{"compound": "hydroxylated monoclinic ZrO2(-111), with 4.5 bridging OH per nm²", "system": "Zr atom (bonded to 4 N, and to 2 O of the surface) of intact adsorbed Zr(NEtMe)4, coverage 0.75 per nm²", "method": "r2SCAN ΔSCF on r2SCAN+rVV10 geometries", "remark": "its lab check passed, but had no case like this; its calibration, in a metal, may not carry over; a bond of the surface opens; less sure for a transition metal in a compound", "core-level Zr 3d5/2 binding energy (from the vacuum level of the adsorbate-free surface, calibrated to one measured line) [eV]": 185.73}